## C on the Si site at the (131) twin boundary in C54 TiSi₂, Si-site substitution at a distance of 0.4 Å from the boundary plane, 0.73 nm² per solute atom, lattice parameters ordered a < b < c
r2SCAN results
remark: not checked against measurements; the solute relaxes over 1 Å off that site
energy change on moving the solute from a substitutional site in bulk TiSi₂ to the segregation site: -1.28 eV